Computed values

## breaking of the Si-N bond by F⁻(aq) in silicon nitride modeled as the cluster Si(NHSiH3)2(NH2)-NHSiH3, 3 further explicit waters, etchant at 1 mol/L, associative path
ωB97M-V/C-PCM//B3LYP-D4 results
remark: this method missed its lab check
product-complex free energy at 25 °C, referenced to the free reactants: 3.5 kJ/mol

## the aqueous cleavage of the Ge-Si bond of Ge(SiH3)(OH)2-SiH3 (a cluster model of SiGe) by F⁻, 1 further explicit water, etchant at 1 mol/L, associative path
LC-ωPBE-D3(BJ)/SMD//B3LYP-D4 results
remark: this method missed its lab check; with so few waters the separated reactants lie too high, so the etchant seems too reactive
product-complex free energy at 25 °C, referenced to the free reactants: 5.1 kJ/mol

## H3PO4-mediated Si–O bond hydrolysis in SiF3–OSi(OH)3 (SiO2 cluster model) in water, 3 further explicit waters, etchant at 1 mol/L, associative path
PBE0-D3(BJ)/SMD//B3LYP-D4 results
remark: this method missed its lab check
product-complex free energy at 25 °C, referenced to the free reactants: 16.8 kJ/mol

## reaction in water of the OH⁻ anion with the silicon nitride model compound Si(OH)3-NHSiH3 to break the Si–N bond, 3 further explicit waters, etchant at 1 mol/L, associative path
LC-ωPBE-D3(BJ)/SMD//B3LYP-D4 results
remark: this method missed its lab check
product-complex free energy at 25 °C, referenced to the free reactants: -30.1 kJ/mol

## acid-assisted (H3O⁺) Si–N bond breaking by H2O at SiF2-NH in the Si3N4 model ring SiF2NH(SiH2NH)2 in aqueous medium, 3 further explicit waters, etchant at 1 mol/L, associative path
r2SCAN-D4/SMD//B3LYP-D4 results
remark: this method missed its lab check
product-complex free energy at 25 °C, referenced to the free reactants: -57.0 kJ/mol

## NH2OH-induced Ta-O bond rupture in the TaO(OH)2-OTaO(OH)2 cluster model of Ta2O5 in aqueous media with the reagent's O as the donor atom, 3 further explicit waters, etchant at 1 mol/L, a path on which the metal first binds the new group
ωB97M-V/C-PCM//B3LYP-D4 results
remark: this method missed its lab check; includes the metal's uptake of water; the metal may hold too few waters; forms with a further bridge, which can be much lower, were left out
product-complex free energy at 25 °C, referenced to the free reactants: -39.9 kJ/mol

## the aqueous cleavage of the Si-N bond of Si(OH)2F-NHSiH3 (a cluster model of silicon nitride) by HF2⁻, 3 further explicit waters, etchant at 1 mol/L, associative path
r2SCAN-D4/SMD//B3LYP-D4 results
remark: this method missed its lab check
product-complex free energy at 25 °C, referenced to the free reactants: -46.1 kJ/mol

## the aqueous cleavage of the Ga-O bond of [Ga(OH)3-OSi(OH)3]⁻ (a cluster model of a silicate of Ga) by HF2⁻, 3 further explicit waters, etchant at 1 mol/L, a path on which the metal first binds the new group
ωB97M-V/SMD//B3LYP-D4 results
remark: this method missed its lab check; continuum solvation is poor at so high a charge; includes the metal's uptake of water; the metal may hold too few waters; forms with a further bridge, which can be much lower, were left out
product-complex free energy at 25 °C, referenced to the free reactants: 6.1 kJ/mol

## aqueous-phase scission of the germanium–oxygen bond in GeCl2(OH)-OGeH3 (a molecular model for GeO2) by the HF2⁻ ion, 3 further explicit waters, etchant at 1 mol/L, associative path
r2SCAN-D4/SMD//B3LYP-D4 results
remark: this method missed its lab check
product-complex free energy at 25 °C, referenced to the free reactants: -12.7 kJ/mol

## aqueous cleavage of the Zn-O bond of Zn(OH)(H2O)2-OZn(OH)(H2O)2 (a cluster model of an oxide of In, Ga, Zn or Sn, such as IGZO or ITO) by oxalic acid, 3 further explicit waters, etchant at 1 mol/L, a path on which the metal first binds the new group
ωB97M-V/SMD//B3LYP-D4 results
remark: this method missed its lab check; includes the metal's uptake of water; the metal may hold too few waters; forms with a further bridge, which can be much lower, were left out
product-complex free energy at 25 °C, referenced to the free reactants: -93.1 kJ/mol

## aqueous cleavage of the Si-Si bond of Si(SiH3)(CH3)(OH)-SiH3 (a cluster model of silicon with carbon) by F⁻, 3 further explicit waters, etchant at 1 mol/L, associative path
ωB97M-V/SMD//B3LYP-D4 results
remark: this method missed its lab check
product-complex free energy at 25 °C, referenced to the free reactants: -66.7 kJ/mol

## aqueous cleavage of the Si-O bond of Si(OH)3-OH by two HF, 3 further explicit waters, etchant at 1 mol/L, its parts already together, associative path
ωB97M-V/SMD//B3LYP-D4 results
remark: this method missed its lab check
product-complex free energy at 25 °C, referenced to the free reactants: -2.3 kJ/mol